Computed values

compound; case; method; remark; log10 of the prefactor in s⁻¹ (including the zero-point term, 25 °C); log10 of the rate constant in s⁻¹ (once the molecule is beside the bond, 400 °C); log10 of the rate per bond in s⁻¹ (in equilibrium with the gas at 1 bar, 400 °C); log10 of the prefactor in s⁻¹ (including the zero-point term, 400 °C); log10 of the rate constant in s⁻¹ (once the molecule is beside the bond, 900 °C); log10 of the rate per bond in s⁻¹ (in equilibrium with the gas at 1 bar, 900 °C)
FSG (SiOF) with 7 at.% F (modeled as Si₃₆F₈O₆₈); reaction Si-O + H2S → Si-SH + H-O of one molecule with one Si-O bond, single site selected for low ETS, d(Si–O) = 1.62 Å, θ(Si–O–Si) = 122°, attacked Si bonded to 1 F + 3 O, leaving O to 2 Si; transition-state theory on r²SCAN+rVV10; "not checked against measurements; the glass is a bond-switching model; no tunnelling or back reaction"; 13.2; 2.1; -5.1; 12.4; 6.3; -0.6